Computed values

When an In atom (bonded to 5 O at 2.12 to 2.46 Å) in a-InGaZnO (In:Ga:Zn = 1:1:4) (defect-free, melt-quenched sample 1) is calculated with HSE06 on r²SCAN geometries (remark: such values missed their lab check, which had only other elements; a learned potential made the glass), the ¹¹⁵In NMR quadrupolar coupling parameter C_Q is -210 MHz.
When an In atom (bonded to 4 O; 3.10 Å from the defect) at an O vacancy (charge +2; the missing O was bonded to 2 In, 1 Ga and 1 Zn; nearest metals Zn at 1.9 Å, Ga at 2.0 Å, In at 2.3 Å, In at 3.1 Å and In at 3.6 Å) in low-density a-InGaZnO₄ model with ρ = 5.24 g·cm⁻³ is calculated with HSE06 on r²SCAN geometries (remark: such values missed their lab check, which had only other elements; a learned potential made the glass; includes a lasting rearrangement of the glass), the ¹¹⁵In NMR quadrupolar coupling parameter C_Q is -208 MHz.